DFT results

1. Y2Pt6Al (001) (No. 12), film 6.0 angstroms in thickness: PET-MAD-S 1.6 (machine-learned potential) surface energy σ 0.97 J/m2
2. NaO2Cl (100) (No. 15), film 14.5 angstroms in thickness: HSE12 (remark: doubtful: it includes the strain energy of another functional's geometry) surface energy σ 0.15 J/m2
3. LaY4Au5 (110) (No. 123), film 5.0 angstroms in thickness: DFT-PBEsol surface energy σ 1.03 J/m2
4. Au2Al (110) (No. 225), film 4.2 angstroms in thickness: HSE03 (remark: doubtful: it includes the strain energy of another functional's geometry) surface energy σ 0.80 J/m2